First-principles data

We ran our DFT code (PBEsol) on ZrO2: monoclinic ZrO2 with 1 C and 1 Y added, and 1 Zr removed, in charge state −1, structure 2128f7 and found that its E − E_start is -0.07 eV. We ran r2SCAN on Cs2NiF6 (space group Fm-3m) and found that its self-trapping energy of the electron polaron is 1.24 eV and its electron polaron level below the CBM is 2.55 eV. When NaSbAsF7 (space group P1) is calculated with DD-RSH-CAM with spin-orbit coupling, the calculated minimum direct energy gap less the fundamental gap with the dielectric-dependent range-separated hybrid DD-RSH-CAM is 0.27 eV. We ran r2SCAN+rVV10 on TiNF (space group R-3m) and found that its net magnetization is 0.00 μ_B/atom. When MgHfIr2Sb2 (space group P-4m2) is calculated with r2SCAN, the heat of formation is -0.72 eV atom⁻¹. We ran PBE on CsTh3As4(0001) surface (space group R-3m) and found that its work function φ is 1.09 eV. We ran PBEsol on GaP on Si7Ge at +2.2% strain, cation first, with Ga–Si pairs and found that its magnitude of the lattice strain in the barrier layer is 2.69 %. When SiGeO4 in the SSZ-35 (STF) framework at 2 bar and 320 K (N2 containing 5% Cl2) is calculated with VASP (rev-vdW-DF2), the selectivity factor is 137. We ran HSE06 on Ag2PdO2 (space group Immm) and found that its calculated bandgap is 1.16 eV. When Ho3Pt3In3H (space group P-6) is calculated with r2SCAN, the ρ_calc is 12.20 g/cc and the total density of states (TDOS) at EF is 0.641 per eV per atom. We ran VASP (PBEsol) on BP:Be (N_Be = 10^19 cm⁻³, T_growth = 1100 °C, anion share = 1) and found that its log10 of the p-type carrier density in 1/cm³ is 18.87, its acceptor depth is 0.0710 eV, its common logarithm of the compensating charge per cubic centimetre is 15.44 and its supersaturation expressed as a chemical potential difference is 0.0905 eV. When BaPt3 (space group R-3m) (compare: mixture) is calculated with BEEF-vdW, the DFT formation energy E_form (BEEF-vdW) is -0.649 eV atom⁻¹, the BEEF-vdW ensemble standard deviation of the formation energy is 0.152 eV atom⁻¹, the ensemble uncertainty of the reaction energy for formation from the competing phases is 48 meV per atom and the ensemble fraction with E < E(competing-phase mixture) is 29 %.